{"compound": "monoclinic β-Ga₂O₃ (C2/m) with 4.17% of the Ga atoms replaced by Pb (1.6×10²¹ cm⁻³)", "system": "periodic neutral impurity centers of C_1h symmetry, 6 O in the first coordination shell, pristine r2SCAN lattice vectors, non-SOC calculation", "method": "TASK on r²SCAN geometries", "remark": "not checked against measurements; another form is close in energy, and other methods may prefer it", "calculated mean energy of the minority-spin Pb s level in the gap (above the valence band edge) [eV]": 3.26, "calculated bottom of the minority-spin Pb s level in the gap (above the valence band edge) [eV]": 3.02, "calculated top of the minority-spin Pb s level in the gap (above the valence band edge) [eV]": 3.34, "filling of the minority-spin Pb s level in the gap [%]": 0.0, "share on Pb of the minority-spin Pb s level in the gap [%]": 40}